First-principles data

| Compound | Symmetry | Case | Method | Remark | Result |
|---|---|---|---|---|---|
| gaseous MoCl2(CO)2 | - | name: dicarbonyldichloromolybdenum | ωB97M-V//ωB97X-D3(BJ) | - | change in the cation's energy on relaxing from the neutral's geometry -0.46 eV; change in the anion's energy on relaxing from the neutral's geometry -0.41 eV |
| Zn substituting for Cu at the (101)[010] symmetric tilt grain boundary in θ-CuAl2 | - | 1.08 solute atoms per nm² | DFT-r2SCAN | not checked against measurements; a lower structure of the clean boundary exists; the solute's site lies off the boundary plane | segregation energy from the same sort of site in bulk CuAl2 (negative if bound) (most stable site) -0.02 eV |
| the aqueous equilibrium [Ce(H2O)8]³⁺ + C5H7O2⁻ ⇌ [Ce(C5H7O2)(H2O)7]²⁺ + H2O | - | ligand, in any protonation state: acetylacetonate | LC-ωPBE-D3(BJ)/SMD//B3LYP-D4 with no outer waters | the same calculation in ωB97M-V/SMD missed its lab check; the method's mean absolute error on like measurements is 8.8 log units | log10 of the binding constant at 25 °C 13.6 |
| amorphous In-Ga-Zn oxide (In:Ga:Zn = 2:1:2) | - | O atom (bonded to 1 In and 2 Ga at 1.86 to 2.15 Å), defect-free, quenched sample 1 | DFT-r2SCAN | such values missed their lab check; a learned potential made the glass | quadrupole coupling C_Q of ¹⁷O 3.91 MHz; field-gradient asymmetry η 0.20 |
| monoclinic zirconium(IV) oxide | P21/c | germanium replacing zirconium, charge -1, spin 1/2, about C1 symmetry, nucleus: O with 3 Zr at 2.08 to 2.19 Å, 2.57 Å from the atom with the most spin | r2SCAN on HSE06 geometries | this charge is never the stable one | quadrupole coupling eQVzz/h of ¹⁷O -1.21 MHz; net spin on the atom (in its Voronoi cell) 0.041 electrons |
| non-crystalline SiO2 with 1 mol of OH per 6 mol of Si (simulation cell Si36O75H6) | - | one triplet O2 molecule, at the critical doorway of a single cell, a ring made of 10 Si and 10 O, centred 2.28 Å from the nearest atom in the unperturbed glass structure, O–O closest approach of 2.58 Å | rev-vdW-DF2 on r2SCAN+rVV10 geometries | not checked against measurements; the glass is a bond-switching model; the search can miss sites where the gas takes an electron or reacts | barrier to permeation (highest point of the easiest path through the glass, relative to the free gas) 0.37 eV; barrier to diffusion (highest point of the easiest path through the glass, relative to the lowest site) 0.61 eV |
| amorphous GeS2 network | - | one Ar atom, most favorable site in one cell, center to nearest glass atom 3.01 Å before insertion, shortest contact after insertion 3.46 Å for Ar–S | rev-vdW-DF2 on r2SCAN+rVV10 geometries | not checked against measurements; a learned potential made the glass | solution energy (from the free gas, negative if bound) -0.05 eV |
| OH⁻-induced Si–Si cleavage of SiH2(OH)-Si(SiH3)3 in water (cluster model for Si) | - | extra explicit waters: 3, etchant: 1 M, mechanism: associative | LC-ωPBE-D3(BJ)/SMD//B3LYP-D4 | this method missed its lab check | Gibbs energy barrier at 25 °C (largest rise from the reactants or any minimum reached first) 62.9 kJ/mol; log10 of the Eyring rate per bond in s⁻¹ (25 °C, 1 mol/L of etchant) 1.8 |
| aqueous cleavage of the Si-Si bond of Si(BH3⁻)(SiH3)(OH)-SiH3 (a cluster model of silicon with boron) by water | - | adduct-free direct route in pure H₂O, 3 explicit waters in addition to the reactants | PBE0-D3(BJ)/SMD//B3LYP-D4 | this method missed its lab check; the change with temperature is unreliable | log10 of the Eyring rate per bond in s⁻¹ (80 °C, in pure water) -5.3; log10 of the Eyring rate per bond in s⁻¹ (160 °C, in pure water) -3.5 |
| pristine Mo(110) | - | C atom (in C6H18HfN3; bonded to 3 H and N; C-N 1.45 Å) of the adsorbed product of the step Hf(NMe2)4 → Hf(NMe2)3* + NMe2*, areal coverage of 0.89 per square nanometer | r2SCAN on r2SCAN+rVV10 geometries | the product may have lower forms; the hole is probably overscreened in this small cell; a charge-transfer final state, so the main line may lie higher | Bader charge of C (with the core hole, counting its charge) -0.75 e; adsorbate's gain of Bader electrons with the core hole (which overstates the charge transfer) 0.69 |
| amorphous Al2O3 with 7.2×10¹⁴ OH/cm² | - | reaction O-H* + MoCl5 → O-MoCl4* + HCl at a full inhibitor layer of dichlorodimethylsilane (bound by SiMe2Cl2 + H* → SiC2H6Cl* + HCl; 3.6 per nm²), less one molecule per cell,, cell footprint 1.11 nm² | HSE06-D3(BJ)//r2SCAN+rVV10 | not checked against measurements; one patch of a glass that a learned potential made; the slab has a lower form | transition-state energy (relative to the separated reactants) 0.38 eV; activation barrier (from the adsorbed state) 1.24 eV; shift of the transition-state energy by the inhibitor (inhibited less uninhibited surface, each at its best site) 1.83 eV; reaction energy (from the separated reactants to the adsorbed products) -0.28 eV; reaction energy (from the separated reactants to the separated products) -0.70 eV |
| a-GaZnO (Ga:Zn = 5:1) | - | O atom (neighbours Ga at 1.88 Å (which has 4 O), Zn at 2.08 Å (4 O), Ga at 2.10 Å (4 O), Ga at 2.15 Å (6 O); 2.76 Å from the defect) at an O vacancy (charge +1; the missing O was bonded to 3 Ga and 1 Zn; nearest metals Ga at 1.6 Å, Ga at 1.9 Å, Zn at 2.6 Å, Ga at 2.8 Å and Ga at 3.6 Å) | DFT-r2SCAN | a learned potential made the glass; this form is never the stable one in HSE06 | net s spin on the atom (in its PAW sphere) 0.004 electrons; net p spin on the atom (in its PAW sphere) 0.050 electrons |
| H2 adsorbed on Rh(111) with a precoverage of 2.0 CH2CHCH2 nm⁻² | - | 1.01 nm² of surface per periodic cell | RPBE//rev-vdW-DF2 | the same calculation in rev-vdW-DF2 missed its lab check on clean surfaces; it may split as it lands | adsorption energy (negative if bound) -0.11 eV; change in adsorption energy from the clean surface (positive if weaker) 0.11 eV |
| gas-phase dissociation SiH2(NEt2) → SiH2 + NEt2 | - | - | r2SCAN-D4//ωB97X-D3(BJ) | not checked against measurements | bond dissociation energy at 0 K 3.04 eV |
| amorphous form of InGaZnO4 | - | O atom (bonded to 1 In, 1 Ga and 2 Zn; 2.74 Å from the defect) at an O vacancy (charge +2; the missing O was bonded to 2 In and 2 Ga; nearest metals Ga at 2.2 Å, In at 2.3 Å, Ga at 2.3 Å, In at 2.7 Å and Zn at 3.0 Å) | HSE06 on r2SCAN geometries | such values missed their lab check; a learned potential made the glass; includes a lasting rearrangement of the glass | quadrupole coupling C_Q of ¹⁷O -3.00 MHz |
| 4H-carborundum | P63mc | platinum replacing silicon, polytype 4H, Si h-site, defect charge -1, spin 2S = 3, no carrier-phonon scattering, N_def = 1×10²⁰ cm⁻³, orientational average | PBEsol (partly with r2SCAN force constants) + T-matrix and Boltzmann transport | the same calculation in r2SCAN missed its lab check on dopants that give free carriers; the defect's scattering is probably a little low; leaves out scattering by the defect's spin or reorientation; from a small supercell, whose images affect the defect strongly | lattice thermal conductivity at 300 K (free paths limited by boundaries to 20 nm) 24.6 W/(m K); lattice thermal conductivity at 300 K (free paths limited by boundaries to 100 nm) 52.4 W/(m K); lattice thermal conductivity at 300 K (free paths limited by boundaries to 1000 nm) 81.9 W/(m K) |
| clean Si(100)-p(2×2) with buckled dimers | - | Ta atom (bonded to 5 F, and to Si of the surface) of intact adsorbed TaF5, areal coverage of 0.85 per square nanometer | r2SCAN ΔSCF on r2SCAN+rVV10 geometries | not checked against measurements; partly dissociated, with a bond stretched by over 18%; less sure, as electrons probably drifted into a level that the hole pulls down; less sure for a transition metal in a compound | core-level Ta 4f7/2 binding-energy shift (relative to Ta bonded to 5 F in gaseous TaF5) -3.84 eV; final-state (screening) part of the Ta 4f7/2 shift (relative to Ta bonded to 5 F in gaseous TaF5) -3.34 eV |
| alpha-cobalt metal | - | substitutional gold dopant | DFT-PBEsol | the same calculation in RPBE missed its lab check | lowest principal value of the elastic dipole (positive if it expands the crystal) 10.6 eV; middle principal value of the elastic dipole (positive if it expands the crystal) 11.3 eV; highest principal value of the elastic dipole (positive if it expands the crystal) 11.3 eV |
| gaseous SiCl(NH3)⁻ | - | triplet, in loosely held pieces, anion of: amminechlorosilicon | ωB97X-D3(BJ) | - | Si-Cl distance 2.235 Å; Si-N distance 3.786 Å |
| amorphous In-Ga-Zn oxide (In:Ga:Zn = 1:3:6) | - | O atom (neighbours Ga at 1.82 Å (which has 3 O), Ga at 2.01 Å (5 O), In at 2.28 Å (6 O), Zn at 2.28 Å (4 O); 5.49 Å from the defect) at an O vacancy (charge +1; the missing O was bonded to 1 Ga and 3 Zn; nearest metals Zn at 2.1 Å, Zn at 2.2 Å, Zn at 2.5 Å, Ga at 2.5 Å and Ga at 3.1 Å) | HSE06 on r2SCAN geometries | not checked against measurements; a learned potential made the glass; this form is never the stable one in HSE06 | isotropic ¹⁷O hyperfine coupling -19.8 MHz; principal ¹⁷O hyperfine value (smallest in size) -7.6 MHz; principal ¹⁷O hyperfine value (middle in size) -7.7 MHz; principal ¹⁷O hyperfine value (largest in size) -44.1 MHz |
| clean (110) face of InP | - | reaction Zn(CH3)2(g) → ZnCH3* + CH3* (dissociative adsorption; ZnCH3 goes to the P atom and CH3 to the In atom) at two bonded surface atoms (bare In and bare P), cell cross-section 1.47 nm² parallel to the surface | ωB97M-V//r2SCAN+rVV10 | r2SCAN+rVV10 missed its lab check on barriers | activation barrier (from the adsorbed state) 0.45 eV; transition-state energy (relative to the separated reactants) -0.51 eV; reverse barrier 0.85 eV; overall barrier (largest rise from any state to a later one) 0.45 eV |
| Cu substituting for Ir at the Σ5 (310)[001] symmetric tilt grain boundary in IrAl with the CsCl structure | - | solute swapped for an Ir atom 2.1 Å from the plane of the boundary, one per 0.85 nm² of boundary area | DFT-r2SCAN | not checked against measurements | segregation energy from a substitutional site in bulk IrAl (negative if bound) 0.09 eV |
| amorphous Si3N4 with 4.3 NH2 and 4.3 NH per nm² | - | benzenethiol adsorbed, 1.16 nm² cell | r2SCAN+rVV10 | one patch of a glass that a learned potential made; the slab has a lower form | change in the cell's dipole moment on adsorption (positive if its positive end points outward) -0.35 e Å; zero-point correction to the adsorption energy 0.03 eV; harmonic entropy of adsorption (250 °C, 1 bar) -174 J/(mol K) |
| amorphous TiO2 | - | reaction Ti-O + NH3 → Ti-NH2 + H-O of one molecule with one Ti-O bond, at one 1.78 Å bond picked for a low transition state, with the attacked Ti bonded to 5 O, and the leaving O to 2 Ti at an angle of 131° to the bond | rev-vdW-DF2 on r2SCAN+rVV10 geometries | the same calculation in r2SCAN+rVV10 missed its lab check on reaction energies; a learned potential made the glass; other bonds change too; the search is unsure in glasses with a metal; the attacked bond doesn't fully break | reaction energy (from the free gas and the empty glass, negative if favourable) 0.08 eV |
| the first transition state in the aqueous cleavage of the Si-N bond of Si(OH)3-NHSiH3 (a cluster model of silicon nitride) by HF with H3PO4 | - | 3 further explicit waters, etchant at 1 mol/L, its parts already together, associative path; at this point: Si-F forms | ωB97M-V/SMD//B3LYP-D4 | - | Si-N Wiberg bond order (bond to the leaving group) 0.50; intrinsic atomic orbital charge on the central Si 1.90 e; intrinsic atomic orbital charge on the leaving N -0.95 e; Si-F Wiberg bond order (forming bond) 0.17 |
| tetragonal ZrO2:Si (P42/nmc, Si at 6.25% of cations) | - | in-plane lattice fixed to the polar phase's (001) plane at -1% biaxial strain, most stable orientation of this phase, one Zr30Si2O64 special quasirandom structure | HSE06 on r2SCAN+rVV10 geometries | the same calculation in r2SCAN+rVV10 missed its lab check; the tetragonal cell is distorted, and is tetragonal only on average | energy relative to the polar Pca21 film -37.8 meV per formula unit |
| gas-phase dissociative electron attachment e⁻ + GeH(NMe2)2 → Ge(NMe2)2⁻ + H | - | - | B2GP-PLYP-D3(BJ)//ωB97X-D3(BJ) | not checked against measurements | thermochemical threshold energy at 0 K 1.24 eV |
| polar orthorhombic (Pca21) Hf0.5Zr0.5O2 with Ga on 12.5% of the cation sites and compensating vacancies on 3.12% of the O sites | - | stress-free, one quasi-random Hf14Zr14Ga4O62 cell | DFT-PBEsol | not checked against measurements | Hill bulk modulus 185 GPa; Hill shear modulus 80 GPa |
| polar orthorhombic Hf0.5Zr0.5O2 (space group 29) with cation-site Ca at 3.12% and compensating O vacancies on 1.56% of the O sublattice | - | (111) epitaxial film, biaxial strain of -3%, alloy modelled by one Zr16Hf15CaO63 SQS, spatially uniform switching via a tetragonal structure | r2SCAN+rVV10 | - | volume per cation site (at the transition state) 33.04 Å³; computed band gap (at the transition state) 4.2 eV |
| the reaction Al(C2H5)2* + CoCl2* → Al(C2H5)2Cl* + CoCl* on Al/Co-terminated CoAl(110) | - | - | rev-vdW-DF2 | this method puts whole depositions too far uphill; the program warned about an electronic state | reaction energy (each species adsorbed separately) -0.22 eV |
| bare W(100) surface | - | one impact of a neutral 15 eV He atom, incident along the normal, on a line that passes 0.90 Å from W at the top and 1.31 Å from W 1.5 Å below the top, slab at 0 K, at the moment of the greatest force on the projectile | DFT-r2SCAN | not checked against measurements; one trajectory, not a mean | potential energy (relative to the slab at rest and the projectile far away) 8.92 eV |
| bare Ru(0001) | - | reaction W(CO)6 → W(CO)5* + CO* (dissociative adsorption), 1.01 nm² cell | RPBE//r2SCAN+rVV10 | r2SCAN+rVV10 missed its lab check on barriers; a lower path may exist | activation barrier (from an intermediate) 0.26 eV; transition-state energy (relative to the separated reactants) -0.76 eV; reverse barrier (from an intermediate) 0.52 eV |